According to BEEF-vdW, Mg_Ba (20-fold site) in orthorhombic barium orthosilicate (1-in-8 replacement) has an energy of substitution of 2.20 eV.

At the DFT (LDA) level, Zn_In in CoInF₆ (space group #148) (1-in-4 replacement) shows an energy of substitution of 2.09 eV.

According to r²SCAN+D4, Sb_Te (next to 3 Hg and 1 Zn) in ordered Hg₀.₅Zn₀.₅S₀.₇₅Te₀.₂₅ (space group #6) (1-in-4 replacement) has an energy of substitution of 0.87 eV.

According to r²SCAN-L, Ga substituting for Hf in rock-salt HfN (space group Fm-3m) (1 in 16) (remark: doubtful: it includes the strain energy of another functional's geometry) has an energy of substitution of 4.31 eV.

At the hybrid DFT (HSE06) level, Al_Ga in Ga₂Ru₃La₅ (space group #199) (1-in-8 replacement) shows an energy of substitution of 0.17 eV.

According to DFT (PBEsol), Te_Cl in MgK₂Cl₂I₂ (space group #139) (1-in-10 replacement) has an energy of substitution of 3.50 eV.

At the DFT (r2SCAN) level, W substituting for As in Ag3AsO4 (space group P-43n) (1 in 4) (remark: doubtful) shows an energy of substitution of -2.62 eV.

According to PET-OMat-S (machine-learned potential), Sn_Ge in Ni₉ScGe₂ (space group #123) (1-in-8 replacement) has an energy of substitution of 0.54 eV.